## SrCaTi2O6 [I-42m, no. 121]
DFT-PBEsol results
computed min. direct gap: 2.247 eV

## Mg2Cd2Se3Te [Cm, no. 8], +1.2% biaxial strain in the (001) plane
PET-OMat-S (machine-learned potential) results
strain energy per atom: 1.508 meV/atom
average in-plane stress (tensile positive): 0.656 GPa

## silver hydrogen difluoride (AgHF2) [R-3m, no. 166]
RPBE results
remark: without LO-TO splitting
highest-frequency Γ mode without LO–TO splitting: 1504 cm⁻¹

## MgSnN2 [R3m]
PW91 results
bulk modulus: 108 GPa

## SrCo2O3 [Cmmm, no. 65]
DFT-PBE results
computed electronic band gap: 0.00 eV

## InGaAl4N6 [Cm], +0.8% biaxial strain in the (100) plane
DFT-PBEsol results
remark: doubtful
orientationally averaged effective hole mass (harmonic average): 0.880 m_0

## In3Ga3P5As [P3m1, no. 156], +1.5% shear strain between [1-100] and [0001]
PBE0@PBE results
computed electronic band gap: 1.41 eV

## TaNbN2 [P-6m2, no. 187], at 3 GPa
DFT-PBEsol results
lattice constant a: 2.944 Å
unit-cell parameter c: 5.520 Å
crystal density: 12.10 g/cm3
average nearest-neighbor distance ⟨d_NN⟩: 2.188 Å

## NaAgCuF4 [Pc]
PBEsol+U results
remark: doubtful
orientationally averaged effective hole mass (harmonic average): 4.629 m_0

## Ca2BiTaO6 [I4/m, no. 87]
DFT-PBEsol results
E_form: -2.49 eV/atom

## cubic molybdenum monocarbide [Fm-3m, no. 225], at 10 GPa
DFT-PBE results
volume per atom: 10.1 Å3/atom

## Ga5P2As3 [Cm, no. 8]
DFT-PBEsol results
lattice constant a: 13.05 Å
cell length b: 3.939 Å
unit-cell parameter c: 9.647 Å
crystal density: 4.887 g/cm3
average nearest-neighbor distance ⟨d_NN⟩: 2.392 Å
lattice parameter β (conventional cell): 119.5 °